Simulation summary

When gaseous MgF2 (name: magnesium difluoride) is calculated with ωB97M-V//ωB97X-D3(BJ) (remark: not checked against measurements), the EA (vertical) is 0.29 eV, the adiabatic electron affinity EA_ad is 0.60 eV and the E(neutral) − E(anion) at the anion's equilibrium geometry is 1.21 eV.
We ran RPBE on Al substituting for Cu at the metastable form of the coincidence interface of Al-terminated θ-CuAl2(001) with N-terminated WC-type TaN(0001) (one antisite atom per 1.08 nm², matched at 3:15 surface cells, rotated by 15°, TaN strained by 0.1% and -3.7%) (remark: not checked against measurements; an idealized interface, with no sites tried inside the TaN; the clean interface may be only metastable; a lower structure may exist) and found that its impurity segregation energy at the most favourable site with respect to a substitutional lattice site in bulk CuAl2 (negative = exothermic) is -0.72 eV.
When Ge on Si's site next to interstitial O in α-quartz SiO2 [P3221] (charge -1, spin 1/2, about C1 symmetry, nucleus: O with 2 Si at 1.60 to 1.61 Å, 2.76 Å from the atom with the most spin) is calculated with HSE06, the smallest-magnitude principal value of the ¹⁷O hyperfine tensor is -3.54 MHz, the ¹⁷O principal hyperfine coupling constant (middle by magnitude) is -3.58 MHz, the largest-magnitude principal value of the ¹⁷O hyperfine tensor is -7.99 MHz and the core-polarization contribution to the ¹⁷O isotropic hyperfine coupling constant is 0.90 MHz.
When an In atom (neighbours O at 2.15, 2.16, 2.19, 2.19, 2.26 and 2.35 Å; nearest metal In at 3.30 Å; 4.85 Å from the defect) at an O vacancy (charge +1; the missing O was bonded to 1 In, 1 Ga and 2 Zn; nearest metals In at 1.7 Å, Ga at 2.0 Å, Zn at 2.3 Å, Zn at 2.6 Å and Ga at 3.5 Å) in a-InGaZnO4 (cooling rate 3 K/ps) is calculated with r2SCAN (remark: a learned potential made the glass; this form is never the stable one in HSE06), the s contribution to the local spin moment in the PAW sphere is 0.002 electrons, the p contribution to the atom's net spin in its projector augmented-wave (PAW) sphere is 0.000 electrons and the d-orbital spin population in the atom's PAW sphere is 0.000 electrons.
We ran r²SCAN ΔSCF on r²SCAN+rVV10 geometries on a Zn atom (in CH3Zn; bonded to C, and to 2 Ni and Al of the surface) of reacted ZnMe2 (split into CH3Zn (on Al and Ni) and CH3 (on Al and Ni)) on clean NiAl(110) surface (coverage 1.08 per nm²) (remark: not checked against measurements; other products may be lower) and found that its core-level Zn 2p3/2 binding-energy shift (relative to Zn bonded to 2 C in gaseous ZnMe2, after adding the adsorbate-free surface's work function) is -2.57 eV, its initial-state part of the Zn 2p3/2 shift (relative to Zn bonded to 2 C in gaseous ZnMe2, after adding the adsorbate-free surface's work function) is 0.65 eV and its final-state (screening) part of the Zn 2p3/2 shift (relative to Zn bonded to 2 C in gaseous ZnMe2, after adding the adsorbate-free surface's work function) is -3.22 eV.
When the band of the umbrella of GeH3 bonded to Ge (one mode per cell) at the reacting site after the step GeH4(g) + Cl* → GeH3* + HCl(g) (at a surface Ge atom next to Si) on Cl-covered Si(001)-2×1 (2.4 nm² cell) is calculated with rev-vdW-DF2 (remark: not checked against measurements; the product may have lower forms), the out-of-plane IR intensity per cell is 64 km/mol.
We ran PBEsol on orthorhombic Pca2_1 ZrO2 with Y and Ti on 12.5% and 6.25% of the cation sites and compensating V_O on 3.12% of the O sites (stress-free, one quasi-random Zr26Y4Ti2O62 cell, uniform polarization reversal with oxygen crossing the cation planes, through Pbcm) (remark: not checked against measurements; the polar phase is strongly distorted) and found that its ferroelectric switching barrier is 130.9 meV per formula unit, its energy of the polarization-reversed state with respect to the starting state, for a fixed dopant arrangement is 35.3 meV per formula unit and its Psp (half the switching charge along c) is 70.3 μC cm⁻².
We ran ωB97X-D3(BJ) on gaseous AsN⁻ (doublet, anion of: arsenic mononitride) and found that its zero point energy (ZPE) is 0.062 eV and its harmonic vibrational wavenumber is 994 1/cm.
We ran r2SCAN on an O atom (bonded to 2 Ga and 2 Zn at 1.87 to 2.17 Å) in Ga-Zn-O in the amorphous phase (Ga:Zn at. ratio 1:2) (defect-free, quenched sample 2) (remark: such values missed their lab check; a learned potential made the glass) and found that its ¹⁷O quadrupolar coupling constant C_Q is -2.60 MHz and its asymmetry ηQ of the quadrupole coupling tensor is 0.74.
When the S–Ti pair (neutral atoms, isolated) (lowest electronic state found, relative to the separate atoms) is calculated with scalar-relativistic LDA (remark: not checked against measurements), the E_int at R = 0.15 Å is 12008.2 eV, the E_int at R = 0.2 Å is 6882.8 eV, the E_int at R = 0.25 Å is 4401.7 eV, the E_int at R = 0.3 Å is 2954.7 eV, the E_int at R = 0.35 Å is 2012.8 eV and the E_int at R = 0.4 Å is 1417.9 eV.
When the gas-phase reaction Ru(C2H5)Cp(CO)2 + cyclo[NHSiH2NHSiH2] → Ru(cyclo[NSiH2NHSiH2])Cp(CO)2 + C2H6 (second reactant: a molecular model of a silazane ring of two Si; surface modeled: silicon nitride) is calculated with PBE0-D3(BJ)//ωB97X-D3(BJ) (remark: not checked against measurements; a structure keeps a stray imaginary mode), the ΔH_rxn at 298 K is 0.4 kJ/mol.
When the gas-phase reaction Al(EtCp)(CH3)2 → Al(CH3)3 + cyclo[C(CH2)CHCHCHCH] is calculated with RPBE//PBE0-D3(BJ) (remark: the same calculation in ωB97M-V missed its lab check on main-group barriers; a bond opens before this saddle, over an unknown barrier), the activation enthalpy of an individual reaction step at 298 K is 160.7 kJ/mol.
We ran r²SCAN+rVV10//rev-vdW-DF2 on the reaction SiCl3CH2CHCH2* → CH2CHCH2* + SiCl3* on Co/Si-terminated CoSi2(110) (remark: the same calculation in rev-vdW-DF2 missed its lab check; only an estimate, as no saddle converged) and found that its ETS − EIS, with the adsorbed reactant as initial state is 1.15 eV and its Ea,app (from the gas-phase reactant) is -0.47 eV.
We ran HSE06 on Cr migration by the interstitial mechanism in CuAu-I ordered InGaAs2 [P-4m2] (an ordered alloy, path: the lowest for long-range travel within one plane, charge +1) (remark: not checked against measurements) and found that its Em is 0.41 eV.
We ran rev-vdW-DF2//r²SCAN+rVV10 on the etch step *HfF + HF(g) → *HfF-F + H (on 1 O) (HF splitting its H-F bond; once the site has reacted with 1 HF) on clean m-HfO2(001) (1.06 nm² cell) (remark: not checked against measurements; the surface is metastable, as it has a lower form) and found that its reactant adsorption energy before reaction (negative means binding) is -0.32 eV and its E(product) − E(separated reactants) is -2.29 eV.
We ran LAK ΔSCF on r²SCAN geometries on an O atom (neighbours In at 2.10 Å (which has 5 O), In at 2.20 Å (6 O), In at 2.24 Å (6 O), In at 2.25 Å (6 O); 2.66 Å from the defect) at interstitial H (charge -1; as H on metal; nearest metals Zn at 1.7 Å, In at 2.3 Å, In at 2.4 Å, In at 2.5 Å and In at 3.0 Å) in amorphous In-Ga-Zn oxide (In:Ga:Zn = 4:1:1) (remark: not checked against measurements; a learned potential made the glass; usually not the lowest form at this charge; includes a lasting rearrangement of the glass; without the cell's charged background, about 0.2 eV higher per unit of positive charge) and found that its O 1s BE shift vs. mean O BE of the defect-free film is 0.17 eV.
When AlN with 16.7% cation-site La doping in the layered-hexagonal (h-BN-type) phase, layers held planar (clamped to the wurtzite phase's (0001) plane at -2% biaxial strain, one quasi-random Al40La8N48 cell) is calculated with PBEsol (remark: not checked against measurements), the lattice parameter a is 3.185 Å and the c is 5.496 Å.
We ran r2SCAN on near-interface trivalent silicon (two Si back bonds, one O back bond), HfO2 on Si(001) (0.4 Å into the Si from interface 1, the upper (001) face of Si against HfO2, total charge +1, reaction: Si-H + H on an anion → bare Si + H2) (remark: one path at one site in one model; a doubtful saddle; no saddle lies above both ends; more than one step, with one saddle converged; the same calculation in HSE06 missed its lab check) and found that its Ea (forward) is 2.21 eV.
We ran PBEsol on rescaled r²SCAN geometries on an unsupported nanowire of diameter 0.56 nm with its axis along [0001], made of Pd2Si [P-62m, No. 189] (6 atoms per repeat, as Pd4Si2) (remark: partly reconstructed from the ideal cut) and found that its Fermi-level DOS per atom is 0.740 states/(eV atom).
We ran ωB97M-V//ωB97X-D3(BJ) on the fragmentation of gaseous Zn(SiCl3)Cl into ZnCl and SiCl3⁻ upon electron capture (remark: not checked against measurements) and found that its thermochemical threshold Eth(0 K) is 0.09 eV.
When the aqueous conversion of [Ga(C2H8N2)(OH)(H2O)3]²⁺ (octahedral, singlet, ligand bound by 2 amine N) to [Ga(C2H9N2)(OH)2(H2O)2]²⁺ (trigonal bipyramidal, singlet, ligand bound by 1 amine N, protonated at amine N) (balanced by liquid water; ligand, in any protonation state: ethylenediamine) is calculated with PBE0-D3(BJ)/SMD//B3LYP-D4 with no outer waters (remark: not checked against measurements), the change in standard Gibbs free energy at 25 °C is 7.2 kJ/mol.
We ran r²SCAN+rVV10 on the etch step (*Ge)3GeF + HCl(g) → (*Ge)2GeClF + *GeH (HCl breaking the Ge-Ge back bond) on Ge(111) with a single hydrogen atom chemisorbed on each first-layer germanium atom (1.25 nm² cell) (remark: its k-points omit Γ, so the gap may be too wide) and found that its slab valence band maximum (VBM) including surface states, relative to vacuum, before reaction is -4.99 eV and its slab conduction band minimum (CBM) including surface states, relative to vacuum, before reaction is -3.50 eV.
When Al(N(CH3)2)2F/IrAl(110) (Al/Ir termination) is calculated with RPBE//rev-vdW-DF2 (remark: the same calculation in rev-vdW-DF2 missed its lab check on binding energies), the ΔG_ads (harmonic approximation, 200 °C, 10 Pa) is 0.16 eV, the ΔG_ads (harmonic approximation, 300 °C, 10 Pa) is 0.48 eV and the ΔG_ads (harmonic approximation, 400 °C, 10 Pa) is 0.80 eV.
When a cluster of 6 platinum atoms on the ruthenium (0001) surface with a quarter monolayer of oxygen ordered (2×2) in hcp hollow sites (lowest heaped or upright form) is calculated with r²SCAN+rVV10 (remark: the slab's magnetism may be an artefact), the shortest Pt-Pt distance in the cluster is 2.56 Å, the shortest distance to a surface Ru atom is 2.54 Å, the overall charge state of the cluster from Bader charge analysis is -0.90 e, the cluster-projected net spin moment, Hirshfeld scheme is 0.0 μ_B and the energy to detach the cluster from the support with its shape held frozen (positive if bound) is 14.79 eV.